Simulation summary

Crystal, Space group, System, Functional, Remark, Vertical emission energy if radiative (electron capture at charge 0) [eV], Vertical photoionization energy (electron release from charge -1) [eV]
monoclinic HfO2, P21/c, "O-site P (P_O), on O bonded to 3 Hf at 2.08 Å on average, magnetization 1 μB per cell at charge 0 and 0 μB per cell at charge -1", DD-r2SCAN, one charge is never the lowest (negative U); such values missed their lab check, 1.84, 3.78